Computed values

Calculations on Ru2ZrHfSb2 in P-4m2 with HSE06 hybrid DFT yield a DOS within ~0.4 eV of EF of 0.907 states/eV per atom, a highest zone-center phonon frequency of the computed cell of 206.1 1/cm and a mixing energy relative to HfRuSb and ZrRuSb in the F-43m structure of -0.663 meV/atom.

With HSE06 hybrid DFT, we obtain for InSb2AlP3As in Amm2 a DOS within ~0.4 eV of EF of 0.353 states/eV per atom.

With DFT-LDA, we obtain for Hf3FeMn2Sb6 in P-31m a DOS within ~0.4 eV of EF of 0.840 states/eV per atom, a spin polarization near EF of -21.78 % and a maximum site-projected spin moment of 3.320 μB.

Calculations on CuLu2La in P4mm with r2SCAN+SOC yield a DOS within ~0.4 eV of EF of 1.226 states/eV per atom.

Calculations on Pt6Si3Ge in C2/m with r2SCAN-L yield a DOS within ~0.4 eV of EF of 0.344 states/eV per atom.

With r2SCAN meta-GGA, we obtain for Zn2Ru3Ge in P2/m a DOS within ~0.4 eV of EF of 0.983 states/eV per atom and a highest zone-center phonon frequency of the computed cell of 276.6 1/cm.

With AM05+SOC, we obtain for PtFe in Pmma a DOS within ~0.4 eV of EF of 0.898 states/eV per atom, a maximum site-projected spin moment of 2.829 μB and a maximum absolute m_orb over all atomic sites of 0.062 μB. In experiments on PtFe (CuAuI type, P4/mmm), the ordered moment is 2.8 μB (for Fe, 300 K, ordered, moment parallel to c, neutron diffraction).

With HISS, we obtain for Si5Se7 in C2/m (remark: doubtful: it relaxed to a cell whose proportions differ from the given one's by over 8%) a DOS within ~0.4 eV of EF of 0.129 states/eV per atom.

Calculations on Al2PtRu in P4/mmm with HSE06 hybrid DFT yield a DOS within ~0.4 eV of EF of 0.116 states/eV per atom.

With r2SCAN+rVV10, we obtain for NiPtSr in Imma a DOS within ~0.4 eV of EF of 0.653 states/eV per atom.

With r2SCAN+rVV10, we obtain for In3Al3Fe4Mn2 in I4/mmm a DOS within ~0.4 eV of EF of 0.530 states/eV per atom, a spin polarization near EF of -45.10 % and a maximum site-projected spin moment of 3.454 μB.

With r2SCAN+rVV10, we obtain for Mo2ReNbSe8 in Pmm2 (+3% (010) biaxial strain, out-of-plane dimension fixed) a DOS within ~0.4 eV of EF of 0.398 states/eV per atom, a strain-induced change in total energy of 23.05 meV/atom and a half-trace of the in-plane stress tensor (compression negative) of 5.693 GPa.

Calculations on SnNi5 in Cmmm with BLYP yield a DOS within ~0.4 eV of EF of 1.373 states/eV per atom, a spin polarization near EF of -14.42 % and a maximum site-projected spin moment of 0.144 μB.

Calculations on Sn2In2Ag in Fmm2 with SOGGA yield a DOS within ~0.4 eV of EF of 0.441 states/eV per atom.

Calculations on Al9Nb2Ti in Fmmm with DFT (PBEsol) yield a DOS within ~0.4 eV of EF of 0.284 states/eV per atom.

Calculations on La2Co2RhNi in C2/m with PBEsol+SOC yield a DOS within ~0.4 eV of EF of 0.987 states/eV per atom, a maximum site-projected spin moment of 0.624 μB and a maximum absolute m_orb over all atomic sites of 0.053 μB.